Simulation summary

amorphous In-Ga-Zn oxide (In:Ga:Zn = 1:1:4), In atom (neighbours O at 2.11, 2.18, 2.21, 2.21, 2.22 and 2.53 Å; nearest metal Zn at 2.91 Å; 3.64 Å from the defect) at an O vacancy holding one H (charge 0; as H on metal; the missing O was bonded to 2 In and 2 Zn; nearest metals In at 1.9 Å, In at 2.2 Å, Zn at 2.3 Å, Zn at 2.5 Å and In at 3.5 Å) by LAK on r2SCAN geometries (remark: not checked against measurements; a learned potential made the glass; it may ionize in a larger cell; the isotropic part lacks core polarization; this form is never the stable one in HSE06) → ¹¹⁵In isotropic hyperfine coupling constant 33.3 MHz, weakest principal hyperfine coupling to the indium-115 nucleus 31.9 MHz, ¹¹⁵In hyperfine coupling tensor principal component (intermediate in magnitude) 32.3 MHz, largest-magnitude eigenvalue of the In-115 hyperfine matrix 35.7 MHz
the reaction SiBrI2* → SiI2* + Br* on Si-terminated tetragonal MoSi2(112) by harmonic transition-state theory on r2SCAN+rVV10//rev-vdW-DF2 (remark: the same calculation in rev-vdW-DF2 missed its lab check on barriers; a pose with a barely broken bond is lower; the surface itself rearranges) → log10 of the reverse rate coefficient in s⁻¹ per surface site at 300 °C, for unit coverages of the reacting species 3.3
CH2CHCH(ads) → CHCHCH(ads) + H(ads) on Si-terminated CoSi2(111) by rev-vdW-DF2 (remark: this method missed its lab check) → activation barrier relative to the adsorbed reactant 0.56 eV
amorphous In-Zn mixed oxide with a molar In-to-Zn ratio of 1:1, In atom (bonded to 6 O; 3.48 Å from the defect) at interstitial H (charge -1; as a hydroxyl; nearest metals In at 2.6 Å, In at 2.6 Å, Zn at 2.7 Å, In at 2.7 Å and In at 2.9 Å) by LAK on r2SCAN geometries (remark: such values missed their lab check, which had only other elements; a learned potential made the glass; it may ionize in a larger cell; metals trap two of the electrons, and in HSE06 such forms are almost never as stable as charge +1) → ¹¹⁵In nuclear quadrupole coupling constant (C_Q) 173 MHz
gas-phase dissociative electron attachment e⁻ + ZrF4(py) → ZrF3(py)⁻ (rearranged) + F, py: pyridine by B2GP-PLYP-D3(BJ)//ωB97X-D3(BJ) (remark: not checked against measurements) → thermochemical threshold at 0 K 4.95 eV
the reaction CH3C(CH3)N* → CH3C(CH2)N* + H* on N-terminated ε-TaN(10-11) by harmonic transition-state theory on RPBE//rev-vdW-DF2 → lg(k_fwd/s⁻¹) at 200 °C 5.0, lg(k_fwd/s⁻¹) at 300 °C 6.3, lg(k_fwd/s⁻¹) at 400 °C 7.3, log10 of the reverse rate coefficient in s⁻¹ per surface site at 300 °C, for unit coverages of the reacting species 0.5
attack by H2O2, with retention of its O–O bond, that ruptures the Si–O bond of a Si(OH)2F-OSi(OH)3 cluster representing SiO2 in aqueous medium, 3 additional explicit H₂O, etchant at 1 mol L⁻¹, associative reaction path by ωB97M-V/SMD//B3LYP-D4 (remark: this method missed its lab check) → Gibbs free energy barrier at 25 °C (largest rise from the reactants or any preceding minimum) 75.7 kJ mol⁻¹, decadic logarithm of the Eyring–Polanyi rate per bond in s⁻¹ at 25 °C with etchant at 1 mol dm⁻³ -0.5, log_10 of the second-order transition-state theory rate constant per bond in M⁻¹ s⁻¹ (25 °C, dilute limit) -0.5
gas-phase dissociation MoCpH(CO) → MoCp(CO) + H by ωB97M-V//ωB97X-D3(BJ) (remark: not checked against measurements; a ground state's spin is unsure) → energy required to break the bond at T = 0 K 2.76 eV